Computed values

Task: estimate the r2SCAN+rVV10 result for the etch step (*Si)SiBr3 + HF(g) → *SiH + SiBr3F(g) (HF breaking the last Si-Si back bond) on hydrogen-terminated silicon (111) with one Si-H bond per top-layer atom (1.15 nm² cell) (remark: its k-points omit Γ, so the gap may be too wide).
Answer: slab HOMO energy vs. vacuum before the reaction step -5.34 eV, E_LUMO − E_vac of the slab before reaction -3.91 eV, vacuum-referenced energy of the slab's highest occupied state after reaction and desorption of any volatile product -5.05 eV and E_LUMO − E_vac of the slab (after the step, any gaseous product desorbed) -3.62 eV

Task: estimate the r2SCAN+rVV10 result for the reaction F* + H* → HF(g) (recombinative desorption) at the two atoms of one dimer (Si-F and Ge-H) on otherwise chlorine-terminated Si(001)-2×1 surface (2.36 nm² cell) (remark: its k-points omit Γ, so the gap may be too wide).
Answer: slab HOMO energy vs. vacuum before reaction -6.34 eV, vacuum-referenced LUMO level of the slab prior to the reaction -4.50 eV and vacuum-referenced highest occupied level of the reacted slab once any volatile product has desorbed -6.19 eV

Task: estimate the r2SCAN+rVV10 result for the etch step Br2(g) → Br (on a further Br) + Br (on the site's neighbour Br and a further Br), with none of the surface's bonds parted (the first reaction of Br2 near the Ge-Ge back bond of (*Ge)3GeBr) on bromine-terminated germanium (111) with one Ge-Br bond per top-layer atom (1.25 nm² cell) (remark: its k-points omit Γ, so the gap may be too wide).
Answer: slab HOMO energy vs. vacuum before the reaction step -5.82 eV and E_LUMO − E_vac of the slab before reaction -4.51 eV

Task: estimate the r2SCAN+rVV10 result for the reaction O-WF5* + iPrOH → O-WF4(OiPr)* + HF (co-reactant's ligand exchange; following O-H* + WF6 → O-WF5* + HF; the grafted W is bonded to one O of the surface) on (101)-oriented alpha-cristobalite SiO2 with a silanol number of 4.9 OH/nm2 (all single silanols) (1.63 nm² cell).
Answer: slab HOMO energy vs. vacuum before reaction -8.51 eV, vacuum-referenced LUMO level of the slab prior to the reaction -5.16 eV and Δμ_⊥ per cell (TS minus unreacted surface, positive toward vacuum) 0.25 e Å

Task: estimate the r2SCAN+rVV10 result for the reaction O-H* + O-Al(OMe)2* → (O)2Al(OMe)* + MeOH (later ligand exchange; following O-H* + Al(OMe)3 → O-Al(OMe)2* + MeOH; the grafted Al is bonded to one O and two OH of the surface) on hydroxylated α-Al2O3(0001), with 15.3 bridging OH per nm² (1.37 nm² cell).
Answer: vacuum-referenced highest occupied level of the reacted slab once any volatile product has desorbed -5.80 eV, vacuum-referenced LUMO level of the slab after the step and desorption of any gaseous product -0.84 eV and μ_after − μ_before for the surface in this step (per cell, outward component, without any gaseous product) 0.10 e Å

Q: What does r2SCAN+rVV10 give for the etch step (*NH)(*O)Si(OH)2 + H2O(g) → (*O)Si(OH)3 + *NH2 (H2O breaking the Si-N back bond; once the site has reacted with 1 H2O) on a-Si2N2O with coverages of 1.7 nm⁻² for NH2, 3.4 nm⁻² for OH and 3.4 nm⁻² for NH (at the Si that starts bonded to O at 1.62, O at 1.63, O at 1.66 and N at 1.71 Å, whose 1.71 Å bond breaks, 1.18 nm² cell) (remark: one patch of a glass that a learned potential made; one site of one small amorphous model; the surface is metastable, as it has a lower form)?
A: The slab HOMO energy vs. vacuum before the reaction step is -5.32 eV and the E_LUMO − E_vac of the slab before reaction is -0.93 eV.

Q: What does r2SCAN+rVV10 give for the etch step (*Si)3CH + HCl(g) → (*Si)3CCl + H2(g) (HCl replacing H) on (000-1)-oriented 4H-SiC in which every outermost carbon atom carries one hydrogen atom (0.98 nm² cell) (remark: on the hexagonally stacked one of this polytype's two terraces)?
A: The slab HOMO energy vs. vacuum before the reaction step is -4.09 eV, the E_LUMO − E_vac of the slab before reaction is -1.16 eV and the Δμ_⊥ per cell (initial surface → TS, outward positive) is -1.04 e Å.

Q: What does r2SCAN+rVV10 give for the reaction O-H* + AlMeCl2 → O-AlCl2* + CH4 (first ligand exchange) on monoclinic HfO2(-111) hydroxylated to 2.3 terminal OH/nm² and 2.3 bridging OH/nm² (1.31 nm² cell)?
A: The vacuum-referenced highest occupied level of the reacted slab once any volatile product has desorbed is -7.28 eV, the vacuum-referenced LUMO level of the slab after the step and desorption of any gaseous product is -2.43 eV and the μ_after − μ_before for the surface in this step (per cell, outward component, without any gaseous product) is -0.19 e Å.

Task: estimate the r2SCAN+rVV10 result for the etch step *In + *PH2 + HF(g) → *In-F + PH3(g) (HF turning PH2 into PH3; once the site has reacted with 2 HF) on bare InP(110) (1.47 nm² cell) (remark: its k-points omit Γ, so the gap may be too wide).
Answer: slab HOMO energy vs. vacuum before the reaction step -5.67 eV, E_LUMO − E_vac of the slab before reaction -3.75 eV, vacuum-referenced energy of the slab's highest occupied state after reaction and desorption of any volatile product -6.04 eV and E_LUMO − E_vac of the slab (after the step, any gaseous product desorbed) -4.15 eV

Task: estimate the r2SCAN+rVV10 result for the reaction ZnEt2 → ZnEt* + Et* (dissociative adsorption) on monolayer hexagonal BN (1.35 nm² cell).
Answer: slab HOMO energy vs. vacuum before reaction -6.42 eV, vacuum-referenced LUMO level of the slab prior to the reaction -0.83 eV and Δμ_⊥ per cell (TS minus unreacted surface, positive toward vacuum) 0.23 e Å

Task: estimate the r2SCAN+rVV10 result for the reaction NH2* + HCOOH → O2CH* + NH3 (surface group's replacement) on GaN(10-10) surface with one NH2 bonded to each topmost Ga atom and one H to each topmost N atom (0.99 nm² cell).
Answer: slab HOMO energy vs. vacuum before reaction -5.08 eV, vacuum-referenced LUMO level of the slab prior to the reaction -2.52 eV, vacuum-referenced highest occupied level of the reacted slab once any volatile product has desorbed -5.48 eV and vacuum-referenced LUMO level of the slab after the step and desorption of any gaseous product -2.90 eV

Q: What does r2SCAN+rVV10 give for the etch step (*N)2TiF2 + HCl(g) → (*N)TiClF2 + *NH (HCl breaking the Ti-N back bond; once the site has reacted with 1 HF; Ti in place of the reacting Si atom; the site also has a dative bond to *NH2) on β-Si3N4(0001) with 6.0 × 10¹⁴ NH2/cm² and 6.0 × 10¹⁴ NH/cm² (1.50 nm² cell)?
A: The slab HOMO energy vs. vacuum before the reaction step is -4.66 eV, the E_LUMO − E_vac of the slab before reaction is -2.15 eV, the vacuum-referenced energy of the slab's highest occupied state after reaction and desorption of any volatile product is -5.15 eV and the E_LUMO − E_vac of the slab (after the step, any gaseous product desorbed) is -3.18 eV.

Task: estimate the r2SCAN+rVV10 result for the etch step *ZnF + *O + HF(g) + HF(g) → *ZnF-F + *O-H + HF(g), where F is shared with Zn and Zn (HF splitting its H-F bond over ZnF and O, with a second HF as the proton's relay) on wurtzite ZnO(0001) fluorinated with 5.6 bridging F nm⁻² (at a site with one O that starts bonded to Zn at 1.95, Zn at 2.01, Zn at 2.04 and Zn at 2.05 Å, 1.08 nm² cell) (remark: the polar slab has an unscreened field).
Answer: slab HOMO energy vs. vacuum before the reaction step -6.81 eV, E_LUMO − E_vac of the slab before reaction -5.22 eV, vacuum-referenced energy of the slab's highest occupied state after reaction and desorption of any volatile product -6.93 eV and E_LUMO − E_vac of the slab (after the step, any gaseous product desorbed) -5.30 eV

Q: What does r2SCAN+rVV10 give for the reaction NH2* + H2O2 → OOH* + NH3 (surface group's replacement) on AlN(10-10) surface with one NH2 bonded to each topmost Al atom and one H to each topmost N atom (0.93 nm² cell)?
A: The slab HOMO energy vs. vacuum before reaction is -5.28 eV and the vacuum-referenced LUMO level of the slab prior to the reaction is -1.14 eV.

Q: What does r2SCAN+rVV10 give for the etch step *GaCl + HCl(g) → *GaCl-Cl + H (on 1 As), where Cl is shared with Ga (HCl splitting its H-Cl bond; once the site has reacted with 1 HCl) on bare GaAs(110) (1.35 nm² cell) (remark: its k-points omit Γ, so the gap may be too wide)?
A: The slab HOMO energy vs. vacuum before the reaction step is -5.76 eV and the E_LUMO − E_vac of the slab before reaction is -4.06 eV.